Simulation summary

Task: estimate the r2SCAN meta-GGA result for a (010)-oriented surface of monoclinic BaAu2PbO4 (C2/m) (film thickness 3.8 Å).
Answer: VBM depth below vacuum 5.63 eV

Q: What does DFT (PBE) give for a (110)-oriented surface of tetragonal silver indium selenide (film thickness 4.4 Å)?
A: The VBM depth below vacuum is 5.85 eV.

Q: What does rev-vdW-DF2 give for an atomically thin sheet of rhombohedral ZnCl2 (zinc chloride) (R-3m) (number of layers: 2)?
A: The VBM depth below vacuum is 7.95 eV.

Q: What does DFT (PBE) give for the (110) surface of diamond-cubic Ge (Fd-3m) (10.1 Å film, hydrogen-capped)?
A: The VBM depth below vacuum is 4.43 eV.

Q: What does DFT (PBE) give for a (11-20)-oriented surface of trigonal Ga2AlP2As (P3m1) (film thickness 9.8 Å)?
A: The VBM depth below vacuum is 5.32 eV.

Q: What does HSEsol give for a (010)-oriented surface of orthorhombic B3SbAs2 (Imm2) (film thickness 15.7 Å)?
A: The VBM depth below vacuum is 5.19 eV.

Task: estimate the PBE+D3(BJ) result for an atomically thin sheet of orthorhombic WMoSe4 (Pmmn) (number of layers: 3).
Answer: VBM depth below vacuum 4.91 eV

Q: What does optB86b-vdW give for the (100) surface of NaN3 (C2/m) (11.8 Å film)?
A: The VBM depth below vacuum is 5.66 eV.

Task: estimate the DFT (PBEsol) result for a (001)-oriented surface of tetragonal germanium dioxide (film thickness 7.3 Å).
Answer: VBM depth below vacuum 7.08 eV

Task: estimate the DFT (PBEsol) result for a (100)-oriented surface of monoclinic In2Ga3As5 (C2) (film thickness 9.2 Å).
Answer: VBM depth below vacuum 4.69 eV

As measured, MgO (Fm-3m) has an ionisation energy of 6.7 eV (MIES).
Q: What does DFT-LDA give for a (110)-oriented surface of cubic MgO (magnesium oxide) (Fm-3m) (film thickness 10.4 Å)?
A: The VBM depth below vacuum is 4.91 eV.

As measured, MoTe2 (P63/mmc) has an ionisation energy of 4.9 eV ((0001) face, photoemission).
Q: What does vdW-DF-cx give for an atomically thin sheet of 2H-molybdenum ditelluride (P6_3/mmc) (number of layers: 3)?
A: The VBM depth below vacuum is 4.88 eV.